Computed values

compound & symmetry & theory & result & observed \\
\hline
tetragonal silicon diselenide & #115 & HSE06+D3 & calculated minimum direct band gap 1.88 eV; theoretical density 4.38 g/cm3 & SiSe2 (Ibam): density 3.65 g/cm³ \\
BaSn(PO4)2 & C2/m & HSE06 & calculated minimum direct band gap 6.11 eV & optical gap 3.65 eV (UV absorption edge, UV-Vis absorption) \\
orthorhombic ordered Ba$_{0.5}$Ca$_{0.5}$O & #62 & r2SCAN0 & calculated minimum direct band gap 5.27 eV; theoretical density 4.99 g/cm3; energy above the convex hull of competing phases 65 meV atom⁻¹ & - \\
triclinic Rb$_3$MnCr$_4$Sb$_2$O$_{14}$ & #2 & HSE06 & calculated minimum direct band gap 3.63 eV & - \\
monoclinic (NH$_4$)$_3$MgZn$_4$Ga$_2$F$_{15}$ & #5 & HSEsol & calculated minimum direct band gap 5.53 eV; calculated E$_g$ (with SOC) 5.46 eV; theoretical density 3.82 g/cm3; energy above the convex hull of competing phases 71 meV atom⁻¹ & - \\
SrAg2V4O12 & P4/nbm & HSE06 & calculated minimum direct band gap 3.32 eV; calculated E$_g$ (with SOC) 3.29 eV & - \\
rhombohedral Sc$_{15}$CmO$_{24}$ & #148 & HSE06 & calculated minimum direct band gap 4.66 eV & - \\
rhombohedral Na$_7$TlCl$_8$ & #166 & HSE06 & calculated minimum direct band gap 4.54 eV; calculated E$_g$ (with SOC) 3.92 eV & - \\
tetragonal dibismuth trimolybdenum dodecaoxide & #81 & HSE06 & calculated minimum direct band gap 3.97 eV & Bi2Mo3O12 (P21/c): band gap 2.88 eV \\
α-sodium molybdate & - & HSE06 & calculated minimum direct band gap 6.16 eV; theoretical density 3.61 g/cm3 & optical gap 4.57 eV (absorption edge from [F(R)hv]^2 plot, UV-Vis diffuse reflectance), density 3.6 g/cm³ (cubic, H1_1 type) \\
Cd3In3As2PSe3 & Pmm2 & HSE06 & calculated minimum direct band gap 0.88 eV; calculated E$_g$ (with SOC) 0.83 eV & - \\
cubic SrHfF$_6$ & #225 & HSE06 & calculated minimum direct band gap 9.28 eV & - \\
Na3Lu4YAg2O10 & R-3m & HSE06 & calculated minimum direct band gap 4.54 eV & - \\
Ca2BiI & Fd-3m & HSE06 & calculated minimum direct band gap 1.59 eV & - \\
CdBeS2 & Pna21 & HSE06 & calculated minimum direct band gap 3.63 eV & - \\
wurtzite boron arsenide & - & HSE06 & calculated minimum direct band gap 3.02 eV; calculated E$_g$ (with SOC) 1.69 eV & BAs (F-43m): smallest direct gap 4.12 eV (298 K, ellipsometry), band gap 1.8 eV (approximate value) \\